[HSE] wurtzite GaN (P63mc), Si on Ga's site next to interstitial N, charge +1, spin 1/2, about Cs symmetry, nucleus: Ga with 4 N at 1.96 Å, 2.9 Å from the atom with the most spin (remark: the isotropic part lacks core polarization): smallest-magnitude principal value of the ⁶⁹Ga hyperfine tensor = -9.27 MHz, ⁶⁹Ga principal hyperfine coupling constant (second largest in magnitude) = -11.6 MHz, principal value of A(⁶⁹Ga) with the greatest magnitude = -11.7 MHz
[RPBE//rev-vdW-DF2] reaction HfCp2Cl* → HfCpCl* + (Cp)* on Hf/N-terminated HfN(100): activation energy from the adsorbed reactant = 0.00 eV
[LAK + Landauer transport] Ti at the Σ = 5 (310)[001] symmetric tilt grain boundary in bcc W, W-site substitution, solute areal density 1.26 nm⁻² (remark: the same calculation in r2SCAN missed its lab check on pure metals' clean boundaries; the solute hardly binds there; the solute's site lies off the boundary plane; may not be converged): additional specific resistance due to the solute = 0.1 fΩ m², ASR (area-specific resistance) = 1.39 fΩ m², average reflection probability R = 51.5 %, areal Landauer conductance = 0.3710 ×10¹⁵ S/m²
[HSE06//r2SCAN+rVV10] initially bare wurtzite ZnO(10-10) with 1.5 O per 100 Å² each replaced by 2 Br, reaction O(surface) + 2 HBr(g) → 2 Br(surface) + H2O(g), lateral cell area of 1.34 nm² (remark: not checked against measurements; a rebuilt layer, which a real surface needn't reach): mean reaction energy between 0.7 nm⁻² and this coverage = -2.85 eV
[RPBE//rev-vdW-DF2] the reaction HCOOH* → HCO* + OH* on Ru(0001) precovered with 2.9 CH2CHCH2 per nm², 1.02 nm² cell: activation energy from the adsorbed reactant = 0.44 eV, transition-state destabilization relative to the clean surface, both energies referenced to the gas (positive = less stable) = 0.10 eV
[rev-vdW-DF2] the reaction Si3H8* → SiH3SiH2* + SiH3* on Si-terminated C54-TiSi2(111) precovered with 4.4 CH3CH(CH3)O per nm², 1.36 nm² cell (remark: the layer has a lower arrangement that the search missed; the saddle has no imaginary mode on a rigid slab; the surface itself rearranges; counts from the reactant's rearranged layer; the top may be too high, as its layer is in a higher form than the reactant's; the search may have missed a lower arrangement of the layer): transition-state Si–Si bond length for the bond being broken = 2.98 Å, total net Bader charge of the adsorbed species in the TS geometry = -0.36 e, ZPE correction to the forward barrier = 0.02 eV
[BEEF-vdW + harmonic transition-state theory on rescaled rev-vdW-DF2 geometries and vibrations] B migration toward the Si-terminated (10-12) face of NbSi2 from below, 1.0 × 10¹⁴ B atoms/cm², migration from the most favorable site 2.15–4.3 Å deep to the most favorable one no deeper than 2.15 Å (remark: not checked against measurements; the saddle leads to a state with a displaced host atom): log10 k (k in s⁻¹) at 200 °C = -1.0, log10 k (k in s⁻¹) at 300 °C = 1.5, log10 k (k in s⁻¹) at 400 °C = 3.3
[RPBE] 6-atom Zn nucleus on a Co(0001) substrate, most stable 3D or vertical isomer: min. d(Zn–Zn), intracluster = 2.56 Å, nearest-neighbour distance to surface Co = 2.47 Å, total Bader charge of the cluster = 0.48 e, Hirshfeld-partitioned net spin moment on the supported cluster = 0.0 Bohr magnetons, binding energy of the cluster to the surface, relative to the free cluster in the same frozen geometry (positive if bound) = 5.86 eV